PET-OMat-S (machine-learned potential) run on PtNiGe (space group P4/nmm) finished: bulk modulus = 183 GPa
MACE-MPA-0 (machine-learned potential) run on Nb2Co4AlGa (space group P4/mmm), 1 + 1 superlattice finished: bulk modulus = 211 GPa
PET-MAD-S 1.6 (machine-learned potential) run on Sc₄Zn₂SeS (space group Amm2), 1/1 superlattice finished: bulk modulus = 77 GPa
PET-OMat-S+D3(BJ) (machine-learned potential) run on Ca₂MoSeO₈ (space group I4̄), 1/1 superlattice finished: bulk modulus = 84 GPa
MACE-MPA-0 (machine-learned potential) run on CoNi4Ir7 (space group Cmmm) finished: bulk modulus = 308 GPa
MACE-MPA-0 (machine-learned potential) run on CsAuSeS (space group Pmc2₁), 2/2 superlattice finished: bulk modulus = 19 GPa
r2SCAN run on MnRhCoGa (space group F4̄3m) finished: bulk modulus = 171 GPa
SevenNet-0 (machine-learned potential) run on Ir2Co3Ni3 (space group Pmn21), 2 + 2 superlattice finished: bulk modulus = 189 GPa
SevenNet-0 (machine-learned potential) run on La2Ir2Zn (space group Immm) finished: bulk modulus = 97 GPa
PET-OMat-S (machine-learned potential) run on Zn4S2TeSe (space group I-4), 1 + 1 superlattice finished: bulk modulus = 57 GPa
PET-MAD-S 1.6 (machine-learned potential) run on In₄SeS (space group R3m), 1/1 superlattice finished: bulk modulus = 25 GPa
PET-OMat-S (machine-learned potential) run on Cu₃C (space group R3̄c) finished: bulk modulus = 74 GPa
PBEsol run on rutile germanium oxide (remark: doubtful: two programs disagree under PBEsol) finished: bulk modulus = 231 GPa [expt.: bulk modulus = 265 GPa (rutile)]
r2SCAN run on TiZnGa (space group P6₃/mmc) finished: bulk modulus = 123 GPa
HSE06 run on FeCoRuGe (space group F4̄3m), 1/1 superlattice finished: bulk modulus = 210 GPa
PBEsol run on MoNi₃ (space group Pm3̄m) finished: bulk modulus = 246 GPa
PET-MAD-S 1.6+D3(BJ) (machine-learned potential) run on Sr4CuAuBi2 (space group P4/nmm), 2 + 2 superlattice finished: bulk modulus = 34 GPa
MACE-MPA-0 (machine-learned potential) run on Ta₈MnFeP₂ (space group P4/m), 2/2 superlattice finished: bulk modulus = 265 GPa
PET-OMAD-S (machine-learned potential) run on Sr₂Ag₂Pd₂ZnGe₃ (space group P4̄m2), 1/1 superlattice finished: bulk modulus = 81 GPa
SevenNet-0 (machine-learned potential) run on Mo₂W₂Ir₂PtAg (space group Pmm2), 1/1 superlattice finished: bulk modulus = 314 GPa
PBEsol run on BaMgCoGa₂ (space group P4/mmm) finished: bulk modulus = 65 GPa
MACE-MPA-0+D3(BJ) (machine-learned potential) run on SrCaO₂ (space group R3̄m), 1/1 superlattice finished: bulk modulus = 102 GPa
MACE-MPA-0 (machine-learned potential) run on Y₂CdZn (space group Pmma) finished: bulk modulus = 54 GPa
LDA run on Ta2WFe (space group P4/mmm) finished: bulk modulus = 263 GPa